LDA run on Pca2₁ ZrO2 with 6.25% Al on cation sites, compensated by vacancies on 1.56% of O sites, film orientation (111), +1% biaxial strain, single quasi-random Zr30Al2O63 supercell, lowest unconstrained path located for switching 32 formula units (remark: not checked against measurements) finished: ΔEsw (switching barrier) = 28.7 meV per formula unit